{"formula": "Ag3Al5", "sg": "Cm", "case": "biaxial ε_∥ = +2%, (001) plane", "xc": "r²SCAN", "cell volume per atom [Å³/atom]": 16.7}
{"formula": "IrSbTe", "sg": "Pmn2_1", "xc": "r²SCAN", "cell volume per atom [Å³/atom]": 23.2}
{"formula": "Bi2GeN2O2", "sg": "P-3m1", "xc": "r²SCAN", "cell volume per atom [Å³/atom]": 17.4}
{"formula": "K2Ag2TiSe4", "sg": "C222", "xc": "SevenNet-l3i5+D3(BJ) (machine-learned potential)", "cell volume per atom [Å³/atom]": 26.5}
{"formula": "BaCaAl4O8", "sg": "Pm", "case": "-1.5% biaxial strain in the (100) plane", "xc": "r²SCAN", "cell volume per atom [Å³/atom]": 11.0}
{"formula": "Pd8HgGe2", "sg": "C2/m", "xc": "MACE-MPA-0 (machine-learned potential)", "cell volume per atom [Å³/atom]": 16.0}
{"formula": "pyrite-type MgO2", "xc": "PBEsol", "cell volume per atom [Å³/atom]": 9.4}
{"formula": "Mg2TiO4", "sg": "Imma", "xc": "r²SCAN", "cell volume per atom [Å³/atom]": 10.7}
{"formula": "CdSr2O3", "sg": "Immm", "xc": "HSE06", "cell volume per atom [Å³/atom]": 15.6}
{"formula": "Sr2CoZnO2Se2", "sg": "P3m1", "xc": "HSE06", "cell volume per atom [Å³/atom]": 20.7}
{"formula": "VNbCN", "sg": "C2/m", "case": "at 3 GPa", "xc": "PET-MAD-S 1.6 (machine-learned potential)", "cell volume per atom [Å³/atom]": 10.0}
{"formula": "ordered MoS0.25Se0.75Te", "sg": "Cm", "case": "at 4 GPa", "xc": "r2SCAN+rVV10", "cell volume per atom [Å³/atom]": 21.3}